DFT results

Interstitial N next to interstitial N in wurtzite AlN (P63mc) (charge +1, spin 1/2, about C1 symmetry, nucleus: Al with 4 N at 1.85 to 1.88 Å, 2.91 Å from the atom with the most spin) was studied in HSE06 (remark: the isotropic part lacks core polarization), where its principal ²⁷Al hyperfine value (smallest in size) equals 14.2 MHz, its principal ²⁷Al hyperfine value (middle in size) equals 15.4 MHz and its principal ²⁷Al hyperfine value (largest in size) equals 21.3 MHz.